Simulation summary

AgCa2GaTe4 (space group I-42m); DFT-HSE06; computed band gap 2.09 eV
Fe2InS2 (space group I4/mmm); MS-PBEl; computed band gap 0.00 eV